{"compound": "zinc-blende SiGe", "system": "germanium–silicon divacancy (Va_Ge–Va_Si), an ordered alloy, charge -3, spin 1/2, about C1 symmetry, nucleus: Ge with 3 Si at 2.42 to 2.45 Å, 3.41 Å from the atom with the most spin", "method": "HSE06 hybrid DFT", "remark": "sensitive to the k-mesh; the isotropic part lacks core polarization", "germanium-73 hyperfine tensor eigenvalue closest to zero [MHz]": -107, "intermediate-magnitude principal value of the ⁷³Ge hyperfine tensor [MHz]": -108, "principal component of A(⁷³Ge) with the largest absolute value [MHz]": -122}
{"compound": "germanium (Ge)", "system": "vacancy, at the measured lattice, charge -2, spin 1, about C3v symmetry, nucleus: Ge with 3 Ge at 2.49 to 2.51 Å, with the most spin, mean of 3 alike", "method": "HSE06 hybrid DFT", "remark": "the ground state is unsure; probably depends on the cell's size; sensitive to the k-mesh; the isotropic part lacks core polarization", "germanium-73 hyperfine tensor eigenvalue closest to zero [MHz]": -91.2, "intermediate-magnitude principal value of the ⁷³Ge hyperfine tensor [MHz]": -91.6, "principal component of A(⁷³Ge) with the largest absolute value [MHz]": -106}
{"compound": "rutile germanium dioxide", "space_group": "P42/mnm", "system": "vacancy–H defect pair (Va_Ge–H_i), charge -2, spin 1/2, about Cs symmetry, nucleus: Ge with 6 O at 1.77 to 1.96 Å, 4.34 Å from the atom with the most spin", "method": "HSE06 hybrid DFT", "remark": "the isotropic part lacks core polarization", "germanium-73 hyperfine tensor eigenvalue closest to zero [MHz]": 1.12, "intermediate-magnitude principal value of the ⁷³Ge hyperfine tensor [MHz]": 1.13, "principal component of A(⁷³Ge) with the largest absolute value [MHz]": 1.15}